[r²SCAN] Mn₆Au₂Sn (No. 139): density = 9.54 g/cm³, cohesive energy = 3.49 eV/atom, states at Fermi level = 0.325 per eV per atom
[GGA-PBE] Tm₄Nb₂O₁₁ (No. 2): density = 8.25 g/cm³
[r2SCAN+rVV10] Hf₂ON₂ (No. 60): density = 11.14 g/cm³, energy above competing phases = 86 meV/atom, cohesive energy = 7.61 eV/atom
[r²SCAN] LiIrP (No. 129): density = 8.43 g/cm³, energy above competing phases = 115 meV/atom, cohesive energy = 4.72 eV/atom, states at Fermi level = 0.45 per eV per atom
[r²SCAN] Mn4Fe5Co (P4/nmm): density = 7.48 g/cm³, cohesive energy = 4.11 eV/atom, states at Fermi level = 0.63 per eV per atom
[r2SCAN+U] Li₂FeO₄ (No. 70): density = 2.94 g/cm³, energy above competing phases = 244 meV/atom
[r2SCAN+D4] (SCl3)(SO3Cl) (P3): density = 1.84 g/cm³, energy above competing phases = 118 meV/atom
[GGA-PBE] Mn₅Pd₁₄ (No. 12): density = 9.90 g/cm³, cohesive energy = 3.91 eV/atom, states at Fermi level = 0.96 per eV per atom
[r²SCAN] SrTcGe (No. 129): density = 5.70 g/cm³, energy above competing phases = 168 meV/atom, cohesive energy = 4.29 eV/atom, states at Fermi level = 0.48 per eV per atom
[r2SCAN+U] Ra₂FePdO₆ (No. 160): density = 8.32 g/cm³, energy above competing phases = 13 meV/atom
[r²SCAN] Cs₃GdCu₂S₄ (No. 166): density = 4.97 g/cm³, energy above competing phases = 56 meV/atom, cohesive energy = 3.88 eV/atom
[r²SCAN] LiLa₂VO₆ (No. 14): density = 6.13 g/cm³, cohesive energy = 6.31 eV/atom
[r2SCAN+rVV10] silver tungsten sulfide (No. 121): density = 5.23 g/cm³, energy above competing phases = 106 meV/atom, cohesive energy = 4.21 eV/atom
[r²SCAN] Na₂AgI₄ (No. 1): density = 4.47 g/cm³, energy above competing phases = 19 meV/atom, cohesive energy = 2.35 eV/atom
[r²SCAN] FeOsO4 (P2/c): density = 8.24 g/cm³, cohesive energy = 5.38 eV/atom, states at Fermi level = 0.03 per eV per atom
[LAK] Li4SrP2 (R-3m): density = 2.36 g/cm³
[r²SCAN] Mg₃Fe₉Cr₄O₂₄ (No. 1): density = 4.57 g/cm³, cohesive energy = 5.22 eV/atom
[r²SCAN] YCuTe₂ (No. 156): density = 6.00 g/cm³, energy above competing phases = 30 meV/atom, cohesive energy = 4.20 eV/atom
[r²SCAN] Nb₂CuC (No. 194): density = 7.77 g/cm³, energy above competing phases = 197 meV/atom, states at Fermi level = 0.64 per eV per atom
[r²SCAN] KLiMgSi (F-43m): density = 1.92 g/cm³, energy above competing phases = 247 meV/atom, cohesive energy = 2.15 eV/atom
[GGA-PBE] ErPdPt₂ (No. 123): density = 16.00 g/cm³, energy above competing phases = -4 meV/atom, states at Fermi level = 0.75 per eV per atom
[r²SCAN] AuVS₂ (No. 166), no spin: density = 7.59 g/cm³, cohesive energy = 4.23 eV/atom, states at Fermi level = 0.469 per eV per atom
[GGA-PBE] BaCuTe2 (P4/nmm): density = 6.34 g/cm³, energy above competing phases = 81 meV/atom, cohesive energy = 3.42 eV/atom, states at Fermi level = 0.19 per eV per atom
[r2SCAN+rVV10] RbNaHg2Cl6 (Pmn21): density = 4.71 g/cm³, energy above competing phases = 31 meV/atom, cohesive energy = 2.52 eV/atom